Calculated properties

According to HSE03, CrTiHfN$_{3}$(11$\bar{2}$0) (space group P3m1) (t$_{film}$ = 4.6 Å) (remark: not the ground state; doubtful: the cells may be in different spin or electronic states, so their differences needn't come from the stated change) has a magnetization M of 0.67 μB/atom.
According to WC, Fe$_{5}$Si (space group P$\bar{3}$m1) has a magnetization M of 1.61 μB/atom.
At the WC level, FeF$_{2}$(110) (space group C2/m) (t$_{film}$ = 3.7 Å) (remark: not the ground state) shows a magnetization M of 1.33 μB/atom.
At the PBEsol+SOC level, Fe$_{3}$As(10$\bar{1}$0) (space group P6$_{3}$/mmc) (t$_{film}$ = 4.3 Å) shows a magnetization M of 1.66 μB/atom.